First-principles data

formula & system & functional & remark & thermochemical onset at 0 K [eV] \\
\hline
gas-phase dissociative electron attachment e⁻ + InMe(AsH3) → InMe⁻ + AsH3 & - & r2SCAN-D4//ωB97X-D3(BJ) & not checked against measurements & -0.16 \\
reaction CH$_{3}$CO(g) + e⁻ → CO⁺(g) + CH$_{3}$(g) + 2e⁻ & parent molecule: acetyl radical & B2GP-PLYP-D3(BJ)//ωB97X-D3(BJ) & not checked against measurements & 14.49 \\
gas-phase ion-pair formation e⁻ + W(SiMe3)F5 → W(SiMe3)F4⁺ + F⁻ + e⁻ & - & ωB97M-V//ωB97X-D3(BJ) & not checked against measurements; a ground state's spin is unsure & 8.61 \\
formation of the ZnH⁺/CF$_{3}$⁻ ion pair in electron collisions with free ZnH(CF$_{3}$) molecules & - & B2GP-PLYP-D3(BJ)//ωB97X-D3(BJ) & not checked against measurements & 9.31 \\
gas-phase dissociative electron attachment e⁻ + CuH(vtms) → Cu(vtms)⁻ (as loosely held pieces) + H & vtms: vinyltrimethylsilane & ωB97M-V//ωB97X-D3(BJ) & not checked against measurements & 2.60 \\
gas-phase dissociative ionization e⁻ + MoCp2F → MoCp2⁺ + F + 2 e⁻ & - & B2GP-PLYP-D3(BJ)//ωB97X-D3(BJ) & not checked against measurements & 10.42 \\
electron-attachment-induced NH$_{2}$ loss from gas-phase SiF$_{2}$(NH$_{2}$) giving SiF$_{2}$⁻ & - & CCSD(T)//ωB97X-D3(BJ) & not checked against measurements & 2.27 \\
gas-phase dissociative ionization e⁻ + YH(NHMe)2 → YH(NHMe) + NHMe⁺ (rearranged) + 2 e⁻ & - & CCSD(T)//ωB97X-D3(BJ) & not checked against measurements & 9.93 \\